We ran HSE06 on r2SCAN geometries on a Zn atom (bonded to 4 O; 3.12 Å from the defect) at interstitial H (charge +1; as a hydroxyl; nearest metals Ga at 2.4 Å, Ga at 2.6 Å, Zn at 2.6 Å, Zn at 2.9 Å and Ga at 3.0 Å) in underdense amorphous InGaZnO4 of density 5.53 g/cm³ (remark: such values missed their lab check; a learned potential made the glass) and found that its ⁶⁷Zn NMR quadrupolar coupling parameter C_Q is 35.3 MHz.
We ran B3LYP-D4/C-PCM with no outer waters on the monocation [Ni(NH3)2(OH)(H2O)3]⁺ in water solution (S = 1 state in an octahedral environment) and found that its d(Ni–NH3) is 2.087 Å, its bond distance between nickel and the hydroxyl oxygen is 2.029 Å, its shortest Ni–O(aqua) bond length is 2.157 Å and its longest Ni–O(aqua) distance is 2.257 Å.